Simulation summary

Calculations on P hopping along Si⁰-Si³⁺-O at a Si(110)/SiO2 interface, model C (entry 40: Si-Si 2.34 Å, Si-O-Si 140°) with r2SCAN (VASP, on a learned potential's structure) yield an E_f (relative to the atom in c-Si) of 2.62 eV and an energy after the jump minus energy before of 0.969 eV.
Calculations on the O2/Ir(111) system at 3/4 ML O precoverage and -1.8% applied strain with the mean of r2SCAN and BEEF-vdW yield an O2 dissociation barrier of 1.2 eV, an O2 adsorption energy (dissociative) of 0.462 eV and a work function of the surface without the incoming O2 of 6.48 eV.
Calculations on a Σ3(111) grain boundary in Mo, second form, with its roomy atom taken out, in a 3-fold cell with PET-MAD (a learned potential) yield a mean segregation energy ΔE_seg per point defect of 0.0327 eV, a GB energy of 2.58 J/m2 and a grain-boundary free volume of 0.322 angstrom.
Calculations on a (11-21) grain boundary in Ru with a vacancy at the tight site with LDA (SIESTA, on a learned potential's structure, single-ζ) yield a RA product of 0.6327 fΩ m².
Calculations on a (10-13) grain boundary in Ru with O in hole 1 with PET-MAD (a learned potential) yield a mean segregation energy ΔE_seg per point defect of -0.764 eV, a GB energy of 0.0736 J/m2 and a grain-boundary free volume of 0.285 angstrom.
Calculations on a Σ9(114) grain boundary in W, second form, with B in hole 1 and B in hole 2 and B in hole 3 with PET-MAD (a learned potential) yield a mean segregation energy ΔE_seg per point defect of -3.33 eV, a GB energy of -0.93 J/m2 and a grain-boundary free volume of 0.559 angstrom.
With PET-MAD (a learned potential), we obtain for Ru (10-13) GB with C_i (site 1) + S_Ru (tight site) a mean segregation energy ΔE_seg per point defect of -0.691 eV and a grain-boundary free volume of 0.927 angstrom.
Calculations on Sn for Si in plane 5 (site 1, with 4 Si as neighbours) at a contact of amorphous Ti0.50Si0.50 on Si, sample 1 with r2SCAN (VASP, relaxed) yield an energy of segregation from the bulk of 0.0446 eV, a change in electron Schottky barrier height of 0.00154 eV and a volume expansion caused by the dopant of 7.39 Å^3.